Calculated properties

- PdSe2 (space group Pa-3), Na substituting for Pd, 1 in 8: r2SCAN+SOC density of states within about 0.4 eV of the Fermi energy 0.523 states/eV per atom
- BaSrRh6Zn4 (space group P6/mmm): DFT (r2SCAN) compression modulus 123 GPa
- tetragonal Pt3Al (space group P4/mbm), Ga_Al, 1 of 8 replaced: DFT (r2SCAN) substitution energy 1.0 eV
- Co2Pt2Ni3 (space group C2/m): v2-sregTM net spin moment 0.9 μB per atom